DFT-HSE06 run on ZnZr3 (Pm-3m) (remark: without LO-TO splitting) finished: highest-frequency Γ mode without LO–TO splitting = 170 1/cm
DFT-HSE06 run on Be4PbSSe4 (I-4m2) (remark: without LO-TO splitting) finished: highest-frequency Γ mode without LO–TO splitting = 588 1/cm